Computed values

According to PBEsol on HSE06 geometries, substitutional Al paired with substitutional N in diamond cubic Si (Fd$\bar{3}$m) (charge -1, spin 1/2, about Cs symmetry, nucleus: Si with 4 Si at 2.33 to 2.35 Å, 2.33 Å from the atom with the most spin) has a Voronoi spin population of the atom of 0.026 electrons.

According to PBEsol on HSE06 geometries, substitutional B paired with the vacancy in diamond-cubic Ge (Fd$\bar{3}$m) (at the measured lattice, charge 0, spin 1/2, about Cs symmetry, nucleus: Ge with 4 Ge at 2.44 to 2.47 Å, 4.11 Å from the atom with the most spin, mean of 2 alike) (remark: sensitive to the k-mesh) has a Voronoi spin population of the atom of 0.032 electrons.